DFT results

crystal, case, functional, remark, energy of attraction between the defect and the domain wall (negative if they repel) [eV], absolute energy difference between the two domains [eV]
Y in place of Hf at the 180° domain wall on (010) in polar orthorhombic (Pca21) HfO2, "with the tetragonal pattern kept and the polar layers in register, charge -1, defect at (0, 0, 0) of the non-polar parent's cell, one defect per 53 Å² of wall", r²SCAN on r²SCAN+rVV10 geometries, "not checked against measurements; uncorrected for its images' field, which can attract the wall", 0.023, 0.001